Computed values

Formula, Space group, Method, Result
Sc2Pd9In, P4/mmm, DFT (r2SCAN), interband ε2 (0.5 eV) 69; interband ε2 (0.75 eV) 38; interband ε2 (1 eV) 19; interband ε2 (1.25 eV) 16; interband ε2 (1.5 eV) 18; interband ε2 (2 eV) 27
tetragonal Ba-Pd-Au-In compound BaPdAuIn₂, P4/nmm, DFT (r2SCAN), interband ε2 (3 eV) 5.6; interband ε2 (5 eV) 5.1
monoclinic Sr-Au-Bi compound Sr₂Au₂Bi₃, C2/m, r2SCAN+rVV10, interband ε2 (3 eV) 13; interband ε2 (5 eV) 6.5
tetragonal Y-Rh-Ag compound Y₄Rh₃Ag, P4/mmm, DFT (r2SCAN), interband ε2 (0.5 eV) 59; interband ε2 (0.75 eV) 40; interband ε2 (1 eV) 31; interband ε2 (1.25 eV) 20; interband ε2 (1.5 eV) 16; interband ε2 (2 eV) 8.2
ErMg, Pm-3m, DFT (r2SCAN), interband ε2 (3 eV) 12; interband ε2 (5 eV) 4.0
Zr2TaRh, P4/mmm, DFT (r2SCAN), interband ε2 (3 eV) 15; interband ε2 (5 eV) 13
hexagonal Hf₄AlGeN₂, P6̄m2, DFT (r2SCAN), interband ε2 (0.5 eV) 48; interband ε2 (0.75 eV) 48; interband ε2 (1 eV) 34; interband ε2 (1.25 eV) 27; interband ε2 (1.5 eV) 24; interband ε2 (2 eV) 16
tetragonal Zr-Ta-Pt compound Zr₂TaPt, P4/mmm, DFT (r2SCAN), interband ε2 (3 eV) 10; interband ε2 (5 eV) 12
monoclinic TaNiSe₃ (tantalum nickel selenide), P2₁/m, r2SCAN+rVV10, interband ε2 (3 eV) 8.0; interband ε2 (5 eV) 7.2
tetragonal BaPd₉Ge₂ (barium palladium germanide), I4₁/amd, DFT (r2SCAN), interband ε2 (3 eV) 12; interband ε2 (5 eV) 4.3
Rb2UPuSe6, Fm-3m, r2SCAN+rVV10, interband ε2 (3 eV) 5.6; interband ε2 (5 eV) 4.5
monoclinic Ge₂SbSe₃, P2₁/m, r2SCAN+rVV10, interband ε2 (3 eV) 15; interband ε2 (5 eV) 11
rhombohedral Mg-Au-Zn compound MgAu₂Zn₄, R3̄m, DFT (r2SCAN), interband ε2 (0.5 eV) 103; interband ε2 (0.75 eV) 46; interband ε2 (1 eV) 32; interband ε2 (1.25 eV) 16; interband ε2 (1.5 eV) 11; interband ε2 (2 eV) 9.2
rhombohedral La₂PtAl₆Ge₄ (lanthanum platinum aluminum germanide), R3̄m, DFT (r2SCAN), interband ε2 (3 eV) 16; interband ε2 (5 eV) 11
orthorhombic Hf-Nb-Zn compound Hf₆NbZn₅, Immm, DFT (r2SCAN), interband ε2 (0.5 eV) 57; interband ε2 (0.75 eV) 27; interband ε2 (1 eV) 24; interband ε2 (1.25 eV) 27; interband ε2 (1.5 eV) 29; interband ε2 (2 eV) 23
tetragonal Cr-Co-Rh compound Cr₂CoRh, I4/mmm, DFT (r2SCAN), interband ε2 (3 eV) 26; interband ε2 (5 eV) 7.9
tetragonal Sc-Ni-Sn compound Sc₂Ni₉Sn, P4/mmm, DFT (r2SCAN), interband ε2 (3 eV) 15; interband ε2 (5 eV) 7.9
tetragonal TiNb₂Si₂ (titanium niobium silicide), P4/mbm, DFT (r2SCAN), interband ε2 (0.5 eV) 54; interband ε2 (0.75 eV) 47; interband ε2 (1 eV) 42; interband ε2 (1.25 eV) 39; interband ε2 (1.5 eV) 30; interband ε2 (2 eV) 21
tetragonal Mg-Au-Zn compound MgAuZn₂, I4̄m2, DFT (r2SCAN), interband ε2 (3 eV) 7.0; interband ε2 (5 eV) 2.5
TiMnCo, Imma, DFT (r2SCAN), interband ε2 (3 eV) 17; interband ε2 (5 eV) 9.2
Ba2Ag4Ga3Al, P-4m2, DFT (r2SCAN), interband ε2 (3 eV) 5.2; interband ε2 (5 eV) 5.2
hexagonal Sc-Os compound ScOs₂, P6₃/mmc, DFT (r2SCAN), interband ε2 (0.5 eV) 95; interband ε2 (0.75 eV) 66; interband ε2 (1 eV) 45; interband ε2 (1.25 eV) 40; interband ε2 (1.5 eV) 37; interband ε2 (2 eV) 34
monoclinic Ni-Cu-Zn compound Ni₂Cu₅Zn₂, Cm, DFT (r2SCAN), interband ε2 (0.5 eV) 37; interband ε2 (0.75 eV) 30; interband ε2 (1 eV) 30; interband ε2 (1.25 eV) 26; interband ε2 (1.5 eV) 22; interband ε2 (2 eV) 16
CaLa2In3, P-3m1, DFT (r2SCAN), interband ε2 (0.5 eV) 39; interband ε2 (0.75 eV) 29; interband ε2 (1 eV) 30; interband ε2 (1.25 eV) 30; interband ε2 (1.5 eV) 30; interband ε2 (2 eV) 26
tetragonal Ni₇GeSb₂, I4/mmm, DFT (r2SCAN), interband ε2 (3 eV) 12; interband ε2 (5 eV) 7.7
tetragonal V-Mo-Rh compound V₂MoRh, P4/mmm, DFT (r2SCAN), interband ε2 (3 eV) 26; interband ε2 (5 eV) 11
orthorhombic Sr-Zn-Bi compound SrZnBi₂, Pnma, r2SCAN+rVV10, interband ε2 (0.5 eV) 62; interband ε2 (0.75 eV) 46; interband ε2 (1 eV) 43; interband ε2 (1.25 eV) 17; interband ε2 (1.5 eV) 9.9; interband ε2 (2 eV) 12
tetragonal Nb-Pt-Cu compound NbPt₅Cu, P4/mmm, DFT (r2SCAN), interband ε2 (0.5 eV) 37; interband ε2 (0.75 eV) 29; interband ε2 (1 eV) 29; interband ε2 (1.25 eV) 30; interband ε2 (1.5 eV) 28; interband ε2 (2 eV) 31
ScNiPtGa, P-6m2, DFT (r2SCAN), interband ε2 (0.5 eV) 92; interband ε2 (0.75 eV) 44; interband ε2 (1 eV) 24; interband ε2 (1.25 eV) 21; interband ε2 (1.5 eV) 20; interband ε2 (2 eV) 14
Sc3Se2S, Immm, DFT (r2SCAN), interband ε2 (0.5 eV) 12; interband ε2 (0.75 eV) 23; interband ε2 (1 eV) 23; interband ε2 (1.25 eV) 17; interband ε2 (1.5 eV) 8.8; interband ε2 (2 eV) 5.2
orthorhombic Sr-Ca-Au compound SrCa₅Au₆, Cmmm, DFT (r2SCAN), interband ε2 (3 eV) 6.8; interband ε2 (5 eV) 5.6
hexagonal CaSnB (calcium tin boride), P6̄m2, DFT (r2SCAN), interband ε2 (3 eV) 17; interband ε2 (5 eV) 9.2